Task: estimate the PBE0-D3(BJ)//ωB97X-D3(BJ) result for the gas-phase reaction Al(CH3CH(CH3)O)(CH3)2 + Si(OH)3(Si(OH)3) → Al(CH3CH(CH3)O)(Si(OH)3)(CH3) + Si(OH)3(CH3) (second reactant: a molecular model of an oxygen vacancy, which is an Si-Si bond; surface modeled: silica) (remark: not checked against measurements; another of the model's groups binds in the highest saddle, which may lie too low; a lower saddle may exist).
Answer: transition-state enthalpy at 298 K (relative to the separated reactants, singlet path, step 1 of 2) -0.5 kJ/mol

Q: What does CCSD(T)//ωB97X-D3(BJ) give for the bimolecular gas-phase exchange InCl<sub>3</sub> + BBr<sub>3</sub> → InBrCl<sub>2</sub> + BBr<sub>2</sub>Cl (remark: not checked against measurements; its basis overbinds saddles with such heavy atoms, so the barrier is probably too low)?
A: The transition-state enthalpy at 298 K (relative to the separated reactants, singlet path, step 1 of 2) is -25.9 kJ/mol.

Q: What does r2SCAN-D4//ωB97X-D3(BJ) give for the gas-phase oxidative addition RhCp + H2S → RhHCp(SH) (remark: the same calculation in ωB97M-V missed its lab check on activation energies; part of the path wasn't followed, so the barrier may be higher)?
A: The transition-state enthalpy at 298 K (relative to the separated reactants, triplet path) is -140.1 kJ/mol.

Q: What does CCSD(T)//ωB97X-D3(BJ) give for the gas-phase oxidative addition Mo(CO)5 + HBr → MoHBr(CO)5 (remark: the same calculation in ωB97M-V missed its lab check on activation energies; part of the path wasn't followed, so the barrier may be higher; its basis overbinds saddles with such heavy atoms, so the barrier is probably too low)?
A: The transition-state enthalpy at 298 K (relative to the separated reactants, singlet path, step 2 of 2) is -48.0 kJ/mol.

Q: What does r2SCAN-D4//ωB97X-D3(BJ) give for the gas-phase protolysis Ru(CH2CHCH2)2(cod) + HI → Ru(CH2CHCH2)(cod)I + CH3CHCH2 (cod: 1,5-cyclooctadiene) (remark: the same calculation in ωB97M-V missed its lab check on activation energies)?
A: The transition-state enthalpy at 298 K (relative to the separated reactants, singlet path, step 1 of 2) is 26.4 kJ/mol.

Q: What does PW6B95-D3(BJ)//ωB97X-D3(BJ) give for the bimolecular gas-phase exchange Mo(CH<sub>3</sub>)Cl<sub>4</sub> + Al(CH<sub>3</sub>)<sub>3</sub> → Mo(CH<sub>3</sub>)<sub>2</sub>Cl<sub>3</sub> + Al(CH<sub>3</sub>)<sub>2</sub>Cl (remark: not checked against measurements)?
A: The transition-state enthalpy at 298 K (relative to the separated reactants, doublet path, step 2 of 2) is -74.5 kJ/mol.

Task: estimate the PW6B95-D3(BJ)//ωB97X-D3(BJ) result for the gas-phase ligand exchange Ir(CH2CHCHCH2)Cp + Al(CH3)3 → Ir(CH2CHCHCH2)(CH3) + Al(CH3)2Cp (remark: not checked against measurements).
Answer: transition-state enthalpy at 298 K (relative to the separated reactants, singlet path, step 2 of 2) 75.9 kJ/mol

Task: estimate the PW6B95-D3(BJ)//ωB97X-D3(BJ) result for the gas-phase oxygen transfer Rh(MeCp) + N2O → RhO(MeCp) + N2 (remark: the same calculation in ωB97M-V missed its lab check on activation energies; spin-contaminated; part of the path wasn't followed, so the barrier may be higher; a far lower saddle may exist).
Answer: transition-state enthalpy at 298 K (relative to the separated reactants, singlet path) 6.2 kJ/mol